oxygen vacancy in TiN(001)/m-HfO2(010)/TiN(001) stack with 7.5 extra O atoms per nm², within the monoclinic HfO2 layer, d = 9.2 Å from the electrode's outermost plane, interface 2, 3 Hf neighbours, 9.4×10¹³ cm^-2 by LAK (remark: one site in one model; not checked against measurements) → E_f at the electrode's E_F (O2 molecule reference) 6.22 eV, scavenging energy of this site's O into the electrode onto an inner N site, the displaced N moving towards or into the interface (negative if favorable) 5.65 eV, energy cost of moving oxygen from this site into an existing nitrogen vacancy in the electrode (negative when favourable) 1.04 eV, interface segregation energy of O from this site, nearer interface (negative if favourable) 3.97 eV
gaseous Co(EtCp)H, name: (ethylcyclopentadienyl)hydridocobalt by r2SCAN-D4//ωB97X-D3(BJ) (remark: not checked against measurements) → vertical ionisation energy (VIE) 7.82 eV, IP_ad (cation rearranges during geometry optimization) 7.30 eV, vertical electron affinity EA_v 1.01 eV, adiabatic EA 1.16 eV, vertical detachment energy (VDE) of the anion 1.26 eV
pair of neutral Se and Pt atoms in vacuum, lowest-energy state found, with respect to the isolated atoms by scalar-relativistic Hartree-Fock (remark: not checked against measurements; lacks spin-orbit coupling, which matters here) → pair potential V(r) at r = 1.8 Å 2.430 eV, pair potential V(r) at r = 2 Å -0.410 eV
α-cristobalite SiO2(101) with single silanols (one OH per surface Si) at 4.9 per nm², reaction O-H* + Ir(MeCp)(chd) → O-Ir(chd)* + MeCpH (first ligand exchange; chd = 1,3-cyclohexadiene), 1.63 nm² supercell by r2SCAN+rVV10 → zero-point vibrational energy (ZPVE) correction to the barrier height, measured from the adsorbed state -0.07 eV, ZPE correction to the transition state energy, referenced to the separated reactants -0.07 eV, ΔE_ZPE of adsorption, prior to reaction 0.00 eV, zero-point energy correction to the reaction energy from the separated reactants to the separated products -0.06 eV
ZnInGaO4 [R3m], Sr on In's site by r²SCAN → Bader charge of the Sr atom in charge state -1 1.58 e
the reaction SiH3F* → SiH2F* + H* on Mo(321) by rev-vdW-DF2 (remark: not checked against measurements) → energy of reaction with all species adsorbed separately -1.06 eV
a-Ga-Zn-O (Ga:Zn = 5:1) containing an O_i defect, at a site where it rests at charge 0 as a peroxide ion, with O bonded to Ga at 1.84 Å, and O bonded to Ga at 1.87 Å, Ga at 1.93 Å by DD-PBE0 (remark: a learned potential made the glass; not checked against measurements, and a related check on crystals missed; a single hole may be bound too weakly; one site in one model; a lower form of another sort isn't counted) → correlation energy U -0.74 eV
gaseous MoF5Cl, name: chloropentafluoromolybdenum by ωB97X-D3(BJ) → q_Hirshfeld(Mo) 1.06 e, Hirshfeld atomic charge of each F -0.19 e, q_Hirshfeld(Cl) -0.10 e
polar Pca2₁ phase of Hf0.5Zr0.5O2 with 6.25 cat.% Gd and F on 3.12% of anion sites, 0 GPa, one Hf15Zr15Gd2O62F2 quasirandom supercell, spatially uniform +P to −P switching, cross-plane oxygen motion through Pbcm by r2SCAN+rVV10 (remark: 4f levels left out) → volume per cation site (TS) 33.25 Å³, calculated VBM–CBM gap (at the transition state) 4.69 eV
reaction NH* + O* → OH* + N* on ScSi(010) by non-spin-polarized r2SCAN+rVV10//rev-vdW-DF2 in VASP (remark: the same calculation in rev-vdW-DF2 missed its lab check; these minima needn't be the lowest) → forward activation energy from the local minimum immediately preceding the transition state 0.590 eV, barrier of the reverse reaction from the nearest minimum on the product side of the transition state 0.236 eV
clean Ru(0001) surface, reaction Ru(dmbd)(CO)3 → Ru(dmbd)(CO)2* + CO* (Ru(dmbd)(CO)3 = tricarbonyl(2,3-dimethylbutadiene)ruthenium) at a full inhibitor layer of aniline (bound by aniline → C6H6N* + ½ H2; 1.9 per nm²), surface cell area 1.57 nm² by r2SCAN+rVV10 → shorter active Ru-C distance in the transition state 2.16 angstrom, d_long(Ru-C) of the reacting pairs at the TS 2.40 angstrom
unsupported (111) nanosheet comprising 5 cationic layers of orthorhombic Pca21-ZrO2, polar axis along c, 3 H2O adsorbed on each surface per 46 Å² cell by r2SCAN+rVV10 (remark: not checked against measurements) → mean nearest-neighbor cation–anion distance in cation layer 1 from the polarization's positive face 2.127 angstrom, mean nearest-neighbor cation–anion distance in cation layer 2 from the polarization's positive face 2.133 angstrom, mean nearest-neighbor cation–anion distance in cation layer 3 from the polarization's positive face 2.137 angstrom, mean nearest-neighbor cation–anion distance in cation layer 4 from the polarization's positive face 2.135 angstrom, mean nearest-neighbor cation–anion distance in cation layer 5 from the polarization's positive face 2.141 angstrom
cobalt aluminide [No. 221], freestanding 1.8-nm-thick (110)-oriented thin film, 9 monolayers, 300 K, transport along [001], projected onto atomic spheres by PBEsol → proportion of the total ballistic conductance G_bal on the Al and Co atoms of plane 1 from the top 20.8 %, proportion of the total ballistic conductance G_bal on the Al and Co atoms of plane 2 from the top 10.4 %, proportion of the total ballistic conductance G_bal on the Al and Co atoms of plane 3 from the top 8.0 %, proportion of the total ballistic conductance G_bal on the Al and Co atoms of plane 4 from the top 7.1 %, proportion of the total ballistic conductance G_bal on the Al and Co atoms of plane 5 from the top 7.4 %
an isolated pair of neutral K and Kr atoms, lowest electronic state found, classical scattering by the repulsive part of the potential, by centre-of-mass energy by scalar-relativistic LDA (remark: not checked against measurements) → σ_MT(E = 100 eV) 4.44 Å², σ_MT(E = 300 eV) 2.51 Å², σ_MT(E = 1000 eV) 1.19 Å², σ_MT(E = 3000 eV) 0.574 Å²
manganese at the coherent interface between Rh(111) and Ru(0001), 0.75 nm² of interface per solute atom, supercell with 1:1 surface cells, rotation angle 0°, in-plane strains in Ru of -0.6% and -0.6% by RPBE (remark: the same calculation in r2SCAN missed its lab check; an idealized interface, with no sites tried inside the Ru; the conductor would break within itself first) → ΔW_sep per solute atom (Rice-Wang), solute on the Ru fracture surface, negative for embrittlement 0.82 eV
zinc-blende gallium(III) phosphide, vacancy–vacancy defect pair (V(P)–V(Ga)), charge +1, spin 1/2, about Cs symmetry, nucleus: P with 4 Ga at 2.36 to 2.38 Å, 3.84 Å from the atom with the most spin by r2SCAN on HSE06 geometries (remark: the isotropic part lacks core polarization) → ³¹P isotropic hyperfine interaction a_iso 38.1 MHz, axial hyperfine parameter b of phosphorus-31 (with A∥ = a + 2b) 16.4 MHz
4H-silicon carbide, N–N defect pair (N(C)–N(C)), 4H polytype, charge 0, Cs symmetry, local vibrational mode: the 2nd highest of 2, in a phonon gap by r²SCAN (remark: its lab check passed, but had no case like this) → harmonic isotopic shift on replacing both ¹⁴N atoms of the defect with ¹⁵N -13.3 cm^-1, Δω_harm (²⁸Si→³⁰Si, one Si at 1.86 Å from defect N) -2.4 cm^-1
180° domain wall on (100) in polar orthorhombic (Pca21) HfO2, with the tetragonal pattern reversed and the polar layers in register, strained across the polar axis by 0% along a and +3% along b by r2SCAN+rVV10 (remark: not checked against measurements) → calculated VBM–CBM gap (of a single domain, on the supercell's k-mesh) 4.91 eV, calculated VBM–CBM gap (with the walls, on the supercell's k-mesh) 4.89 eV, valence-band offset relative to a single domain -0.03 eV, CBO relative to a single domain -0.05 eV
Al segregated at the Σ5 (210)[001] symmetric tilt grain boundary in fcc Cu, solute coverage of one atom per 0.86 nm² by RPBE (remark: the same calculation in r2SCAN missed its lab check) → min E_seg vs. substitutional solute in bulk Cu (E_seg < 0: segregation favored) -0.09 eV
decomposition of adsorbed CHCHC to adsorbed CHC and adsorbed CH on Rh(111) with 4.0 preadsorbed I atoms per nm², supercell area of 1.01 nm² by harmonic transition-state theory on rev-vdW-DF2 (remark: this method missed its lab check on clean surfaces' barriers) → log10(k_f/s⁻¹) at 200 °C 1.2, log10(k_f/s⁻¹) at 300 °C 3.4, log10(k_f/s⁻¹) at 400 °C 4.9, log10 of the reverse rate constant in s⁻¹ at 300 °C, per site at unit coverages 5.4
180° DW on (11-20) in wurtzite-type Al0.833Sc0.083B0.083N, armchair 180° wall, one random site decoration, 240 sites by r2SCAN+rVV10 (remark: not checked against measurements) → σ_DW 248 mJ/m², mean energy barrier for one-step propagation of a planar domain wall 228 mJ/m²
pair of neutral P and Cr atoms in vacuum, lowest electronic state found, unrestricted calculation by scalar-relativistic Hartree-Fock (remark: unlike r2SCAN's) → net number of unpaired electrons at 0.7 Å 3, net number of unpaired electrons at 0.9 Å 5, net number of unpaired electrons at 1 Å 5, net number of unpaired electrons at 1.1 Å 5, net number of unpaired electrons at 1.2 Å 5, net number of unpaired electrons at 1.3 Å 5
gas-phase dissociation MgCp(NCO) → Mg(NCO) + Cp by PBE0-D3(BJ)//ωB97X-D3(BJ) (remark: not checked against measurements) → BDE at 0 K 3.48 eV
Hf0.5Zr0.5O2:(Sc,Ta) in the polar Pca2₁ phase, on 6.25% and 6.25% of cation sites respectively, fully relaxed, single Hf14Zr14Sc2Ta2O64 SQS by PBEsol (remark: not checked against measurements) → a-axis length 5.232 angstrom, cell length b 5.020 angstrom, c lattice parameter 5.046 angstrom